crystal & space group & system & functional & remark & computed band gap [eV] & measured \\
\hline
SrCu2Si2 & Fmmm, orthorhombic & - & WC & - & 0.00 & - \\
CoPdNi4 & P3m1 & +2.4% uniaxial strain along [11-20], other dimensions held & HISS & doubtful: the cell isn't fully relaxed & 0.00 & - \\
Al5AsSb4 & R3m & at 2 GPa & DFT-HSE06 & - & 1.15 & - \\
In4NAs2Sb & I-4, tetragonal & - & LAK & - & 0.00 & - \\
PdIn2 & P4/nmm & - & DFT (LDA) & - & 0.00 & - \\
BaPtWO6 & P312, trigonal & - & AM05 & - & 1.68 & - \\
YPtZnAl2 & I4mm, tetragonal & - & DFT (LDA) & - & 0.00 & - \\
MgZnSSe & P-4m2 & +3% biaxial strain in the (001) plane & DFT-PBEsol & - & 1.89 & - \\
BaCdAl & I4/mmm & - & DFT-HSE06 & - & 0.00 & - \\
CoNi2Ga3 & P4/mmm & at 2 GPa & DFT-HSE06 & - & 0.00 & - \\
HfTaTi4 & C2/m, monoclinic & - & DFT-HSE06 & - & 0.00 & - \\
AgCoP & F-43m, cubic & - & PBEsol+SOC & - & 0.00 & - \\
IrPt5 & P4/mmm & - & DFT-HSE06 & - & 0.00 & - \\
InGa3Al2P6 & P3m1, trigonal & - & WC & - & 1.02 & - \\
ScAgSe2 & R3m, rhombohedral & under uniaxial strain of +3% in the [0001] direction, other dimensions fixed & LDA (VWN) & - & 0.69 & - \\
BaCaAsBr & R-3m & on the lattice of BaCaSbBr & DFT (LDA) & - & 2.14 & - \\
ordered Sn1.5Si1.5Pb & P3m1, trigonal & constrained to the Sn3Ge2Si3 lattice & WC & - & 0.00 & - \\
Sc6BiAs2Se3 & C2/m & - & HISS+SOC & - & 0.00 & - \\
MnZnCl2 & C2/m & on the lattice of MnHgCl2 & HISS & - & 1.78 & - \\
TiP2O6F2 & P-3m1, trigonal & -0.75% (0001) biaxial strain & HSE06+D3 & - & 4.18 & - \\
monoclinic InSe & C2/m & +1.12% shear strain between [010] and [100] & DFT (LDA) & - & 0.85 & unstrained InSe (phase not stated): band gap 1.2 eV (approximate) \\
CdPb3S3Se & R3m & - & DFT-r2SCAN & - & 1.05 & - \\
AuS2Cl & C222_1, orthorhombic & constrained to the AuS2Br lattice & DSH & - & 2.19 & - \\
Ca2LaTaO6 & R-3, rhombohedral & -0.8% (0001) biaxial strain & r²SCAN+rVV10 & - & 4.37 & - \\
ZnIr2Ga & Fm-3m & on the lattice of ZnCo2Ga & MS2 & - & 0.00 & - \\
tetragonal strontium hafnate & I4/mcm, tetragonal & +4.5% (100) biaxial strain & DFT-HSE06 & - & 5.10 & unstrained SrHfO3 (cubic perovskite, Pm-3m): band gap 6.1 eV \\
ordered K0.25Rb0.75AgSe & I4mm, tetragonal & +3.6% shear deformation between [001] and [110] & DFT-HSE06 & - & 1.38 & - \\
CeCuGe & P6_3/mmc, hexagonal & -1.6% (0001) biaxial strain & AM05+SOC & - & 0.00 & - \\
yttrium(III) selenide (Y2Se3) & C2/m, monoclinic & -3% (001) biaxial strain & DFT-HSE06 & - & 1.83 & - \\
ordered AlAs0.4Sb0.6 & Imm2, orthorhombic & - & GW (G0W0@r²SCAN) & - & 1.59 & - \\
Ti4TaAg3Al2 & P4mm & - & AM05 & - & 0.00 & - \\
Mo3Se2Te4 & P3m1, trigonal & - & DFT (LDA) & - & 0.49 & - \\